First-principles data

We ran rev-vdW-DF2//r2SCAN+rVV10 on the etch step (*O)SiF3 + H(g) → *O• + SiHF3(g) (H• breaking the last Si-O back bond, from the Si side; once the site has reacted with 1 HF) on α-quartz SiO2(0001) slab terminated with 9.7 fluorine atoms per nm² (lateral cell size: 1.44 nm²) (remark: r2SCAN+rVV10 missed its lab check on barriers; a lower path may exist; semilocal DFT tends to lower or remove radicals' barriers) and found that its ΔE‡ relative to the adsorbed reactants is 1.69 eV, its ΔE‡ measured from the separated reactants is 1.66 eV, its reverse barrier from the adsorbed products is 0.28 eV and its overall activation energy (maximum energy rise from any state to any later state, desorption included) is 1.80 eV.